DFT results

Within r²SCAN+rVV10, tricarbonyl(trimethylenemethane)ruthenium adsorbed on a full inhibitor layer of aniline (bound by aniline → C6H6N* + ½ H2; 1.9 per nm²), less one molecule per cell, on bare Ru(0001) (1.57 nm² cell) is found to have a shortest distance from the molecule's C to the surface's Ru of 1.99 angstrom, a z(Ru, precursor) − z(top heavy atom, undisturbed layer) of 0.1 angstrom and a Bader net charge of the adsorbate of -1.45 e.